First-principles data

monoclinic As2O5 in C2/c, No. 15 (wavelength: 213, thickness: 1000, diameter: 30, bias: 2, gap: HSE06, bands: semilocal) was studied in a photodiode's simulation (drift-diffusion, with HSE06's gap and AMSET on r2SCAN's bands), where its photodiode bandwidth equals 14.42 GHz, its quantum efficiency at 213 nm equals 100 %, its bandwidth-efficiency product equals 14.42 GHz and its saturation current density equals 1538.0 A/cm².
monoclinic Sn3O4 in P21/c, No. 14 was studied in a photodiode's simulation (drift-diffusion, with HSE06's gap and AMSET on r2SCAN's bands) (remark: for evenly absorbed light, since the calculation absorbs none), where its photodiode bandwidth equals 6.17 GHz and its saturation current density equals 1966.6 A/cm².
Within a photodiode's simulation (drift-diffusion from r2SCAN and HSE06, with an input set by hand), cubic Ga5La3O12 in Ia-3d, No. 230 (wavelength: 213, thickness: 1200, diameter: 40, bias: 3, gap: HSE06, bands: semilocal, shift: 0.72) (remark: with an input set by hand) is found to have a photodiode bandwidth of 7.07 GHz, a quantum efficiency at 213 nm of 96 %, a bandwidth-efficiency product of 6.77 GHz and a saturation current density of 1902.3 A/cm².
trigonal PbAg4Li2Br8 in P-3m1, No. 164 (wavelength: 266, thickness: 1200, diameter: 40, bias: 3, gap: HSE06, bands: semilocal) was studied in a photodiode's simulation (drift-diffusion, with HSE06's gap and AMSET on r2SCAN's bands), where its photodiode bandwidth equals 4.29 GHz, its quantum efficiency at 266 nm equals 100 %, its bandwidth-efficiency product equals 4.29 GHz and its saturation current density equals 577.3 A/cm².
chalcopyrite InLiTe2 in I-42d, No. 122 (wavelength: 470, thickness: 400, diameter: 20, bias: 0.8, gap: HSE06, bands: semilocal) was studied in a photodiode's simulation (drift-diffusion, with HSE06's gap and AMSET on r2SCAN's bands), where its photodiode bandwidth equals 32.59 GHz, its quantum efficiency at 470 nm equals 99 %, its bandwidth-efficiency product equals 32.33 GHz and its saturation current density equals 5254.8 A/cm².
trigonal Bi11Mg12Ba6Sb in P31m, No. 157 (wavelength: 980, thickness: 1000, diameter: 20, bias: 1, gap: HSE06, bands: hse06) was studied in a photodiode's simulation (drift-diffusion, with HSE06's gap and carriers and r2SCAN's spectrum), where its photodiode bandwidth equals 9.03 GHz, its quantum efficiency at 980 nm equals 96 %, its bandwidth-efficiency product equals 8.69 GHz and its saturation current density equals 712.0 A/cm².
Within a photodiode's simulation (drift-diffusion, with HSE06's gap and AMSET on r2SCAN's bands), trigonal W2ZrO8 in P-31c, No. 163 (wavelength: 213, thickness: 1000, diameter: 30, bias: 2, gap: HSE06, bands: semilocal) is found to have a photodiode bandwidth of 6.70 GHz, a quantum efficiency at 213 nm of 100 %, a bandwidth-efficiency product of 6.70 GHz and a saturation current density of 834.4 A/cm².
trigonal NaSbTeO6 in P321, No. 150 (wavelength: 248, thickness: 2000, diameter: 80, bias: 5, gap: HSE06, bands: semilocal) was studied in a photodiode's simulation (drift-diffusion, with HSE06's gap and AMSET on r2SCAN's bands), where its photodiode bandwidth equals 6.39 GHz, its bandwidth-efficiency product equals 6.39 GHz and its saturation current density equals 381.9 A/cm².